Crystal  Space group  Case  Theory  Strain-induced change in total energy [meV atom⁻¹]  Shear stress τ [GPa]
Nb1 O10 Ta3  #6  +4.5% shear strain between [100] and [001]  PBE  5.033  2.517